r2SCAN-L run on Ni5Ir3Si8 (Cm) finished: density of states within about 0.4 eV of the Fermi level = 0.235 states/eV per atom
rVV10 run on VHfSe3Te (Cm), 2D sheet, 1-layer (remark: doubtful) finished: work function = 5.25 eV
vdW-DF2 run on Os2NpSi2 (I4/mmm) finished: density of states within about 0.4 eV of the Fermi level = 1.002 states/eV per atom, spin polarisation near the Fermi level = 45.08 %, largest spin moment on one atom = 3.422 μB
OFR2 run on NiSrSi3 (I4mm), Ge_{Si} defect (5-fold site), site fraction 1/27 finished: density of states within about 0.4 eV of the Fermi level = 0.327 states/eV per atom
DFT (PBEsol) run on In2PdSc (Cmcm) (remark: without LO-TO splitting) finished: top optical phonon = 198 cm⁻¹
PET-OMat-S (machine-learned potential) run on MoWSeTe3 (P-6m2), Nb_{W} defect (next to 6 Te), site fraction 1/6 (remark: doubtful: it includes the strain energy of another functional's geometry) finished: substitution energy = -1.18 eV
rMS-RPBEl run on SnCs2BrI3 (Immm), (100) face, 11.5 Å thick finished: ionization potential = 4.47 eV
DFT (PBEsol) run on Co3Pd4Ni (P-6m2), Ag substituting for Pd (site 2 of 2), 6.25% Ag finished: lattice constant a = 2.648 Å, lattice constant c = 16.86 Å, mean distance from the doped site to its 12 nearest neighbours = 2.691 Å, change in volume per atom = 0.383 %